bare monoclinic HfO2(-111), P atom (in Cl2P; bonded to 2 Cl, and to O of the surface) of reacted PCl3 (split into Cl2P (on Hf and O) and Cl (on Hf)), coverage 0.76 per nm²; r²SCAN ΔSCF on r²SCAN+rVV10 geometries (remark: not checked against measurements; other products may be lower); ΔEB(P 2p3/2) relative to P bound to 3 Cl in PCl3(g) -1.28 eV; initial-state contribution to the P 2p3/2 core-level shift relative to P bonded to 3 Cl in gas-phase PCl3 0.11 eV; final-state contribution to the P 2p3/2 core-level shift relative to P bonded to 3 Cl in gas-phase PCl3 -1.39 eV
uncovered (111) face of copper, P atom (bonded to O and 3 Cl) of intact adsorbed POCl3, adsorbed at an areal density of 1.14/nm²; PBEsol ΔSCF on r²SCAN+rVV10 geometries (remark: not checked against measurements; at best metastable, as a reacted form is lower); EB(P 2p3/2) + φ(adsorbate-free surface) − EB(P 2p3/2 of gaseous POCl3, site bonded to O and 3 Cl) -2.41 eV